Calculated properties

When SrHfS3 (space group C2/m) is calculated with r2SCAN+rVV10, the magnetic moment is 0.0 μB per atom.
When orthorhombic CsFeMoO5 (space group P212121) is calculated with DFT (r2SCAN), the density is 3.41 g/cm³, the energy above competing phases is 60 meV/atom and the cohesive energy is 5.16 eV/atom.
When NaCe2Cl6 (space group P42/m) is calculated with r2SCAN+U, the density is 4.01 g/cm³ and the energy above competing phases is 150 meV/atom.
When orthorhombic Ni3HfO5 (space group Cmcm) is calculated with r2SCAN+U, the largest atomic moment is 1.67 μB, the magnetisation is 0.00 T and the lead of parallel spins over the best other order is -65.9 meV per magnetic atom.
When tetragonal In5Ge3 (space group I4/mcm) is calculated with DFT (r2SCAN), the formation energy is 0.2 eV per atom.
When orthorhombic Al2RhO5 (space group Pnnm) is calculated with DFT (r2SCAN), the formation energy is -2.3 eV per atom.
We ran r2SCAN+U on monoclinic LaMnHfO5 (space group C2) and found that its volume is 12 Å³ per atom.
We ran r2SCAN+rVV10 on rhombohedral InVTe3 (space group R-3m) and found that its density is 5.76 g/cm³, its energy above competing phases is 44 meV/atom and its cohesive energy is 3.48 eV/atom.
We ran DFT (r2SCAN) on orthorhombic MgCuAs (space group Pnma) and found that its formation energy is -0.4 eV per atom.
We ran DFT (r2SCAN) on the (102) surface of monoclinic Y3Rh2Sb3 (space group P21/m) (remark: perhaps lowered by a distortion) and found that its surface energy is 1.1 J/m².
We ran r2SCAN+rVV10 on orthorhombic NaZnAl2N3 (space group Pbca) and found that its density is 3.83 g/cm³, its energy above competing phases is 28 meV/atom and its cohesive energy is 4.52 eV/atom.
When GeMoO5 (space group C2/c) (no spin) is calculated with r2SCAN+rVV10, the volume is 13 Å³ per atom.
We ran DFT (r2SCAN) on hexagonal Zr3C (space group P63/mmc) and found that its formation energy is -0.5 eV per atom.
When rhombohedral MgTi2VN4 (space group R-3m) is calculated with DFT-PBEsol (remark: the magnetic order is undecided), the magnetic moment is 0.0 μB per atom.
When hexagonal Sc2Al (space group P63/mmc) is calculated with DFT (r2SCAN), the volume is 21 Å³ per atom.
When cubic cadmium indium sulfide (space group Fd-3m) is calculated with DFT (r2SCAN), the density is 4.80 g/cm³, the energy above competing phases is -35 meV/atom and the cohesive energy is 3.34 eV/atom. In experiments on it, the density is 4.93 g/cm³ (spinel).
We ran hybrid DFT (HSE06) on cubic Rh3B7O13Br (space group F-43c) and found that its theoretical band gap is 3.1 eV.
When β-SnS (space group Cmcm) is calculated with derived from the RPA on formation and cohesion (on r2SCAN's orbitals), the formation energy per S atom by the RPA is -1.06 eV.
When orthorhombic BiAlO3 (space group P212121) is calculated with DFT (r2SCAN), the density is 6.28 g/cm³, the energy above competing phases is 138 meV/atom and the cohesive energy is 5.04 eV/atom. When BiAlO3 (perovskite, R3c) is measured, the density is 8.201 g/cm³ (from unit-cell volume).
We ran r2SCAN+U+rVV10 on monoclinic CuFeInO4 (space group P2/m) and found that its largest atomic moment is 3.79 μB, its magnetisation is 0.00 T and its lead of parallel spins over the best other order is -65 meV per magnetic atom.
When tetragonal CaWS4 (space group I41/a) is calculated with DFT (r2SCAN), the formation energy is -1.1 eV per atom.
We ran DFT (r2SCAN) on the (211) surface of Hf9Zn7 (space group Pm-3m) and found that its surface energy is 2.0 J/m².
We ran DFT (r2SCAN) on Ba4Be4Si19 (space group P-43n) and found that its theoretical least direct gap is 0.42 eV.
We ran DFT (r2SCAN) on triclinic Sn3Ge2 (space group P-1) and found that its density is 5.54 g/cm³, its energy above competing phases is 32 meV/atom, its cohesive energy is 3.48 eV/atom and its states at Fermi level is 0.01 per eV per atom.